Simulation summary

The band of the Si-O stretch of OH bonded to In and Si (mixed with the motion of the slab's own bonds; one mode per cell) at the reacting site after the step O-H* + InMe3 → O-InMe2* + CH4 on (101) surface of α-cristobalite SiO2 with 4.9 Q³ silanols/nm² (1.6 nm² cell) was studied in DFT-PBEsol (remark: such values missed their lab check in r2SCAN+rVV10; the product may have lower forms), where its harm. freq. equals 844 cm⁻¹.

The band of the antisymmetric Si-H stretch of SiH3 bonded to Ge (2 modes per cell) at the reacting site after the step SiH3CH3(g) → SiH3* + CH3* (at the two atoms of one dimer (bare Ge and bare Ge)) on otherwise H-passivated Si(001)-(2×1) surface (2.4 nm² cell) was studied in rev-vdW-DF2 (remark: the product may have lower forms), where its intensity-weighted centroid of the harmonic frequencies equals 2145 cm⁻¹.